Simulation summary

- TaPd8 in I4/mmm, #139: GFN1-xTB (tight binding) lowest optical phonon at the zone centre (negative if imaginary) 86.11 cm⁻¹
- Rh2In3 in P-3m1, #164: PBEsol lowest optical phonon at the zone centre (negative if imaginary) 105.0 cm⁻¹
- C3H5NTe2 in P-1: HSE06+D3(BJ) lowest optical phonon at the zone centre (negative if imaginary) 31.39 cm⁻¹
- LaN2 in Fm-3m, #225: PET-OMat-S (machine-learned potential) lowest optical phonon at the zone centre (negative if imaginary) 268.9 cm⁻¹
- TiTa2Mo in Immm, #71: PET-OMat-S (machine-learned potential) lowest optical phonon at the zone centre (negative if imaginary) 124.6 cm⁻¹
- Cs2ZrBr5Cl in I4mm, #107: PET-OMAD-S (machine-learned potential) lowest optical phonon at the zone centre (negative if imaginary) 25.31 cm⁻¹
- SrPdP2O6 in R3, #146: MACE-MPA-0 (machine-learned potential) (remark: doubtful: it relaxed to a cell whose proportions differ from the given one's by over 8%) lowest optical phonon at the zone centre (negative if imaginary) 74.38 cm⁻¹
- Zn2CdO3 in Cmc21, #36: PBEsol lowest optical phonon at the zone centre (negative if imaginary) 70.79 cm⁻¹